Calculated properties

pristine surface of amorphous HfO₂, surface Hf atom (bonded to 5 O, and to Cl of the adsorbate; 1.9 Å below the adsorbate-free surface's top heavy atom) beside reacted HfCl4 (split into Cl3Hf (on Hf and O) and Cl (on Hf)), adsorbate coverage of 0.84 per nm² by HSE06 ΔSCF on r²SCAN+rVV10 geometries (remark: its lab check passed, but had no case like this; one small patch, and a learned potential made the glass; its calibration, in a metal, may not carry over; other products may be lower; less sure for a transition metal in a compound) → E_B(Hf 4f7/2) (adsorbate-free surface E_vac = 0, calibrated to one experimental line) 21.61 eV